adsorbate-free Co (0001) facet, surface Co atom (bonded to 9 Co, and to C of the adsorbate; 0.1 Å above the adsorbate-free surface's top heavy atom; one of 3 alike) beside reacted AlHMe2 (split into CH3Al (on Co), H (on Co) and CH3 (on Co)), at a coverage of 1.19/nm² / r2SCAN ΔSCF on r2SCAN+rVV10 geometries (remark: its lab check passed, but had no case like this; other products may be lower; about the mean of a spin-split line) / core-level Co 2p3/2 binding-energy shift (relative to the substrate's own line) -0.02 eV / initial-state part of the Co 2p3/2 shift (relative to the substrate's own line) -0.06 eV / final-state (screening) part of the Co 2p3/2 shift (relative to the substrate's own line) 0.04 eV
bare, unpassivated amorphous InGaZnO₄, Co atom (bonded to 5 C and Co; one of 2 alike) of intact adsorbed dicobalt hexacarbonyl tert-butylacetylene, at a coverage of 0.86/nm² / r2SCAN ΔSCF on r2SCAN+rVV10 geometries (remark: not checked against measurements; one small patch, and a learned potential made the glass; less sure for a transition metal in a compound) / core-level Co 2p3/2 binding-energy shift (relative to Co bonded to 5 C and Co in gaseous CCTBA) -0.10 eV
hydroxylated (1̄11) surface of monoclinic ZrO₂ with 4.5 bridging OH groups per nm², Co atom (in C12H10Co2O6; bonded to 6 C and Co) of reacted dicobalt hexacarbonyl tert-butylacetylene (rearranged), at a coverage of 0.75/nm² / PBEsol ΔSCF on r2SCAN+rVV10 geometries (remark: not checked against measurements; other products may be lower; less sure for a transition metal in a compound) / core-level Co 2p3/2 binding-energy shift (relative to Co bonded to 5 C and Co in gaseous CCTBA) -0.90 eV
adsorbate-free Ti (0001) facet, Co atom (in C6H5CoO; bonded to 6 C, and to 3 Ti of the surface) of the adsorbed product of the step CoCp(CO)2 → Co(C5H5)(CO)* + CO*, at a coverage of 0.84/nm² / RPBE ΔSCF on r2SCAN+rVV10 geometries (remark: not checked against measurements; the product may have lower forms; less sure for a transition metal in a compound) / core-level Co 2p3/2 binding-energy shift (relative to Co bonded to 7 C in gaseous CoCp(CO)2, after adding the adsorbate-free surface's work function) -3.35 eV
adsorbate-free W (110) facet, Co atom (in C5H5Co; bonded to 5 C, and to 4 W of the surface) of the adsorbed product of the step CoCp2 → Co(C5H5)* + C5H5*, at a coverage of 0.88/nm² / RPBE ΔSCF on r2SCAN+rVV10 geometries (remark: not checked against measurements; the product may have lower forms; less sure for a transition metal in a compound) / core-level Co 2p3/2 binding-energy shift (relative to Co bonded to 7 C in gaseous CoCp(CO)2, after adding the adsorbate-free surface's work function) -2.94 eV
bare CoSi2(111), ending in a Si-Co-Si trilayer, surface Co atom (bonded to 7 Si, and to Cl of the adsorbate; 0.5 Å below the adsorbate-free surface's top heavy atom) beside reacted GaCl3 (split into Cl2Ga (on Co and Si) and Cl (on Co and Si)), coverage 0.91 per nm² / PBEsol ΔSCF on r2SCAN+rVV10 geometries (remark: its lab check passed, but had no case like this; other products may be lower) / core-level Co 2p3/2 binding-energy shift (relative to the substrate's own line) -0.22 eV
bare TiN(100), Co atom (in C11H10Co2O5; bonded to 5 C and Co) of the adsorbed product of the step CCTBA → CO* + C11H10Co2O5* (CCTBA dissociates at its Co-C bond), coverage 0.86 per nm² / RPBE ΔSCF on r2SCAN+rVV10 geometries (remark: not checked against measurements; the product may have lower forms; a charge-transfer final state, so the main line may lie higher; less sure for a transition metal in a compound) / core-level Co 2p3/2 binding-energy shift (relative to Co bonded to 5 C and Co in gaseous CCTBA, after adding the adsorbate-free surface's work function) -3.96 eV